Calculated properties

At the PET-MAD-S 1.6 (machine-learned potential) level, F substituting for C in Nb2AlC MAX phase (P63/mmc) (1 in 8) shows a substitution energy of 0.30 eV.

According to r²SCAN, C replacing N (site 4 of 4) in GaIn5N6 (R3, #146) (1 out of 12) has a substitution energy of 3.19 eV.

According to GGA-PBEsol, Cl substituting for Ag in AgBC4N4 (P-43m) (1 in 4) has a substitution energy of 1.87 eV.

According to r²SCAN+SOC, Ir replacing W in WAs2 (C2/m, #12) (1 out of 12) (remark: doubtful: it includes the strain energy of another functional's geometry) has a substitution energy of 0.28 eV.

At the MS-PBEl level, W substituting for Sc (next to 2 As and 3 S) in Sc8As4S3 (C2/m) (1 in 16) (remark: doubtful: it includes the strain energy of another functional's geometry) shows a substitution energy of 4.89 eV.

According to DFT-LDA, S substituting for Se (site 3 of 4) in Pb2SnSe3 (P2/m) (1 in 12) (remark: doubtful: it includes the strain energy of another functional's geometry) has a substitution energy of -0.14 eV.

At the WC level, Sb replacing Si in zircon-type ZrSiO4 (1 out of 6) (remark: doubtful: it includes the strain energy of another functional's geometry) shows a substitution energy of 8.46 eV.

At the r²SCAN+SOC level, In replacing Sn in BiSn2Cu3 (P6_3/mmc, #194) (1 out of 12) shows a substitution energy of -0.14 eV.

At the GGA-PBEsol level, Cl replacing Br (next to 6 K) in K2CsBr3 (P-3m1, #164) (1 out of 12) shows a substitution energy of -0.23 eV.

At the PET-OMat-S (machine-learned potential) level, Sn replacing Ta in AlCo2Ta (Fm-3m, #225) (1 out of 8) shows a substitution energy of 1.03 eV.

At the BEEF-vdW level, Nb replacing Ti in ZnRhTi (P-3m1, #164) (1 out of 12) (remark: doubtful: it includes the strain energy of another functional's geometry) shows a substitution energy of 0.89 eV.

According to PET-OMAD-S (machine-learned potential), Hf replacing Zr in cubic Laves phase Co2Zr (1 out of 8) has a substitution energy of -0.11 eV.

At the HSE level, Ge substituting for C (5-fold site) in Mg2C3 (C2/m) (1 in 24) (remark: doubtful: it includes the strain energy of another functional's geometry) shows a substitution energy of 2.38 eV.

At the SevenNet-l3i5 (machine-learned potential) level, Se replacing N in Ti2N (P-3m1, #164) (1 out of 9) shows a substitution energy of 2.68 eV.

At the r²SCAN level, Ta replacing Y (next to 10 Ga and 3 Ni) in Ga4NiRuY2 (Amm2, #38) (1 out of 8) shows a substitution energy of 1.93 eV.

According to r²SCAN, I replacing Se (site 2 of 5) in Zn3Cd3Se5Te (P3m1, #156) (1 out of 15) has a substitution energy of 1.50 eV.

At the PET-OMat-S (machine-learned potential) level, Al replacing Pt (next to 3 Mg and 6 Sn) in SnPtMg (P-62m, #189) (1 out of 9) shows a substitution energy of 2.11 eV.

According to optB88-vdW, Au replacing Nb in MAX-phase GaNb2C (1 out of 16) (remark: doubtful: it includes the strain energy of another functional's geometry) has a substitution energy of 3.17 eV.

At the r²SCAN level, F replacing O (site 3 of 4) in Ti2ZrCaO7 (C2, #5) (1 out of 21) shows a substitution energy of 0.58 eV.

At the HSE level, Ga replacing In in Al2InAs3 (Cc, #9) (1 out of 8) (remark: doubtful: it includes the strain energy of another functional's geometry) shows a substitution energy of -0.15 eV.

According to GGA-PBEsol, Ca replacing La in Al4NiLa2Ge2 (I4/mmm, #139) (1 out of 8) (remark: doubtful: it relaxed to a cell whose proportions differ from the given one's by over 8%) has a substitution energy of 0.46 eV.

At the PET-OMAD-S (machine-learned potential) level, Y replacing Sr in Sr4SbAs (P4/mmm, #123) (1 out of 16) shows a substitution energy of 0.56 eV.

At the PET-OMAD-S (machine-learned potential) level, La substituting for Ba in BaAu2In (R-3m) (1 in 8) shows a substitution energy of -0.13 eV.

At the r²SCAN+SOC level, Lu replacing Ta in GaTa2C MAX phase (1 out of 16) shows a substitution energy of -0.34 eV.